First-principles data

4H-SiC, fluorine atom occupying a carbon lattice site neighboring a scandium atom occupying a silicon lattice site, 4H polytype, charge +1, spin 1/2, on the hexagonal site of C and the quasi-cubic site of Si, about Cs symmetry, nucleus: C with 4 Si at 1.85 to 1.91 Å and 1 Sc at 2.94 Å, 1.85 Å from the atom with the most spin / HSE06 / isotropic HFCC for ¹³C: 28.5 MHz / dipolar part of the ¹³C hyperfine interaction, (A∥ − A_iso)/2: 7.26 MHz / Voronoi spin population of the atom: 0.074 electrons / net s-electron spin within the atom's projector augmented-wave sphere: 0.005 electrons / p contribution to the site's PAW-sphere spin magnetisation: 0.033 electrons
C (Fd-3m), Mg on C's site next to interstitial H, charge 0, spin 1/2, about Cs symmetry, nucleus: C with 4 C at 1.50 to 1.55 Å, 2.33 Å from the atom with the most spin, mean of 2 alike / PBEsol on HSE06 geometries / isotropic HFCC for ¹³C: 11.9 MHz / dipolar part of the ¹³C hyperfine interaction, (A∥ − A_iso)/2: 2.59 MHz / Voronoi spin population of the atom: 0.019 electrons